Computed values

Compound  System  Functional  Remark  Transition level below conduction band (+1/-1) [eV]
F on O's site in amorphous Ga-Zn oxide (Ga:Zn = 5:1)  at an O site originally bonded to Ga at 1.82 Å, Ga at 1.84 Å, Ga at 1.95 Å  r2SCAN  a learned potential made the glass; not checked against measurements; one site in one model; one of its charges may have a lower form; may include the glass's own relaxation; the ion has left its site, so it's more like an interstitial near a neutral vacancy; includes a lasting rearrangement of the glass  -0.54